MoBa<sub>3</sub>O<sub>6</sub> (P1), (11-1) facet, on: anion by DFT-r2SCAN → adsorption energy of H on an anion -0.70 eV
α-vanadium pentoxide (Pmmn), neutral vacant vanadium site, V-rich by DFT-r2SCAN → formation energy 11.49 eV